Calculated properties

Compound & Space group & Functional & Result \\
\hline
Cr$_2$Mn$_2$Li$_3$O$_8$ & P$\bar{1}$, no. 2 & r2SCAN+U shifted to the HSE06 gap & refractive index at 51° from [001] at a wavelength of 589 nm 2.13; refractive index n at 5° from [100] (λ = 589 nm) 2.23; principal refractive index at 589 nm (13° from b) 2.29 \\
NiCoY$_2$Si$_4$ & Amm2, no. 38 & DFT (r2SCAN) & 4d orbital population per Y atom (occupied states) 2.3; band center ε_4d − E$_F$ of occupied Y states -2.88 eV; 3d orbital population per Co atom (occupied states) 8.1; band center ε_3d − E$_F$ of occupied Co states -1.84 eV; 3d orbital population per Ni atom (occupied states) 8.9; band center ε_3d − E$_F$ of occupied Ni states -2.62 eV \\